Computed values

Cd₂S₄Sn [I4̄2m] by DFT-r2SCAN -> shear modulus 13 GPa, Young's modulus 34 GPa
Ag₂IrO₄ [P2/m] by DFT-r2SCAN -> shear modulus 23 GPa, Young's modulus 55 GPa
LaBO3 [Pnma] by DFT-r2SCAN -> shear modulus 52 GPa, Young's modulus 135 GPa
bcc chromium by DFT-r2SCAN -> shear modulus 122 GPa, Young's modulus 265 GPa [experiment: shear modulus 115 GPa (polycrystal, 298 K), Young's modulus 279 GPa (300 K, bulk)]
Mg4Te3Se [Pm-3m] by DFT-r2SCAN -> shear modulus 36 GPa, Young's modulus 88 GPa
Hf₃N₂Tl [P6₃/mmc] by DFT-r2SCAN -> shear modulus 100 GPa, Young's modulus 253 GPa
Be₄Ni₅Zn [P4/mmm] by DFT-r2SCAN -> shear modulus 112 GPa, Young's modulus 281 GPa
Nb₅Ta₂ [I4/mmm] by r2SCAN+rVV10 -> shear modulus 39 GPa, Young's modulus 110 GPa